Computed values

## LN-type ZnTiO₃, uniaxial [0001] strain of +3.6%, laterally clamped
MS1 results
theoretical lowest direct band-gap energy E_dir: 3.470 eV
experimental value: unstrained ZnTiO3 (R-3): band gap 3.1 eV

## Cs2BaSrTe2F2 (P4mm), at 4.5 GPa
DFT-LDA results
theoretical lowest direct band-gap energy E_dir: 1.116 eV

## tetragonal MgCd₂Hg₂Te₅ (I-4m2), +1% [001] uniaxial strain
r2SCANh results
theoretical lowest direct band-gap energy E_dir: 1.048 eV

## hexagonal SrHOBr (P6₃mc)
ωB97X results
theoretical lowest direct band-gap energy E_dir: 10.14 eV